| formula | space group | case | functional | remark | electron work function [eV] |
|---|---|---|---|---|---|
| YPt2Si | Pnma | (100) surface, 7.3 Å film | v2-sregTM | - | 4.86 |
| Nb2AuC(11-20) surface | R3m | 6.2 Å thick layer | r²SCAN | - | 3.44 |
| α-triniobium octabromide | - | two-dimensional (2D) nanosheet, 2 ML | HSE06+D3(BJ) | - | 4.55 |
| NbCuAl | I4mm | (100) surface, 7.2 Å film | HSE | - | 3.87 |
| MoFePtNi | - | thin (100)-oriented layer, t ≈ 7 Å, outermost Fe atoms replaced with Ru | optPBE-vdW | doubtful | 5.00 |
| PoSe3 | Im-3m | (001) surface, 17.6 Å film | WC | - | 5.21 |
| Y5Au4Al(101) surface | P4/mmm | 3.5 Å thick layer | r²SCAN | - | 3.26 |
| In2Te(001) surface | C2/m | 6.2 Å thick layer | GGA-PBEsol | - | 3.74 |
| BaRu2O6(11-20) surface | P-31m | 10.6 Å thick layer | r²SCAN | - | 5.01 |
| TiNi2Al5(100) surface | I4/mmm | 5.9 Å thick layer | HSE12s | - | 4.56 |
| Ga2PSb(010) surface | C2/m | 7.3 Å thick layer | HSE | - | 4.59 |
| TaPd(110) surface | P4/mmm | 9.8 Å thick layer | GGA-PBEsol | - | 4.37 |
| SrSb2(010) surface | P21/m | 6.5 Å thick layer | HSE | - | 3.44 |
| RuCoNi2(11-20) surface | P-6m2 | 3.8 Å thick layer | HSE | doubtful: the run may have ended in a false, metastable or unconverged electronic or spin state | 4.23 |
| BaSr2In3(110) surface | P4/mmm | 8.6 Å thick layer | GGA-PBEsol | - | 3.17 |
| Hf5Ru6Sn(001) surface | Immm | 6.8 Å thick layer | r2SCAN+SOC | - | 4.54 |
| Fe2Ge | I4/mmm | (101) surface, 11.3 Å film | HSE | - | 3.56 |
| Ag3Sn(100) surface | Imm2 | 4.7 Å thick layer | r²SCAN | doubtful | 4.30 |
| MgYScAl(110) surface | F-43m | 10.0 Å thick layer | r²SCAN | - | 3.91 |
| Mn2Co3Al(010) surface | Cmmm | 11.9 Å thick layer | GGA-PBEsol | - | 4.96 |
| NbMo3S8 | - | neutral missing Mo atom (site 2 of 3) in a sheet, 36-atom simulation cell | HSE | - | 6.19 |
| AgAuCuSn(010) surface | P21/m | 9.0 Å thick layer | r²SCAN | - | 4.52 |
| Ta6RhPt5 | Immm | (001) surface, 11.8 Å film | GGA-PBEsol | - | 4.56 |
| neptunium triiodide(0001) surface | P63/m | 9.1 Å thick layer | GGA-PBEsol | not the ground state; doubtful | 4.76 |
| TiMoC2(10-10) surface | R-3m | 4.4 Å thick layer | N12-SX | - | 4.28 |
| TiTaWAl(110) surface | P4mm | 9.2 Å thick layer | LDA | - | 5.00 |
| IrRh2Pt | P4/mmm | (110) surface, 5.7 Å film | GGA-PBEsol | - | 5.37 |
| SrCaAu2Ga2(11-20) surface | P-3m1 | 4.6 Å thick layer | HSE | - | 3.31 |
| CaMgY2 | - | thin (110)-oriented layer, film thickness ~8 Å, plane indexed on the ordered lattice, Sr replacing the outermost Ca atoms | HSE | - | 2.87 |
| Mo2CrRuN4(11-20) surface | P3m1 | 5.6 Å thick layer | GGA-PBEsol | - | 4.47 |
| BaIrNiCu | R3m | (11-20) surface, 4.2 Å film | GGA-PBEsol | - | 3.98 |
| RuRhZnSn | F-43m | (110) surface, 6.5 Å film | HISS+SOC | - | 4.65 |